First-principles data

Crystal, Symmetry, System, Functional, Remark, Formation energy [eV]
Ge7C, P-43m, "neutral point defect Vac_Ge (next to 4 Ge), supercell of 32 atoms, under carbon-rich conditions", LDA, -, 1.59
Zr2Ta2MoC5 (zirconium tantalum molybdenum carbide), C2/m, "neutral point defect Mo_Ta, 30-atom simulation cell, with respect to the elemental phases", r²SCAN+SOC, doubtful: it includes the strain energy of another functional's geometry, 1.57
MgFeCr4O8 (magnesium iron chromium oxide), Imm2, "neutral point defect Fe_Cr (site 2 of 2), 28-atom simulation cell, with respect to the elemental phases", HSE06, doubtful: it includes the strain energy of another functional's geometry, 1.96
In3GaTe3S, Cm, "neutral point defect Ga_S, 32-atom simulation cell, with respect to the elemental phases", r²SCAN+rVV10, -, 1.60
Ga6Al2N5As3, P1, "neutral point defect H_i, 32-atom simulation cell, with respect to the elemental phases", r²SCAN, -, 0.68
Hf2Zr2C3 (hafnium zirconium carbide), P-1, "neutral point defect Vac_C (next to 4 Hf and 2 Zr), 28-atom simulation cell, with respect to the elemental phases", MACE-MPA-0 (machine-learned potential), -, 2.05
CaLa9Y2, P4/mmm, "neutral Ca interstitial, 24-atom cell, from the pure elements", r²SCAN+SOC, doubtful: it includes the strain energy of another functional's geometry, 0.80
intermetallic IrRh4Al5, P4/mmm, "neutral point defect Vac_Rh (site 1 of 2), 40-atom simulation cell, with respect to the elemental phases", r²SCAN, -, 2.33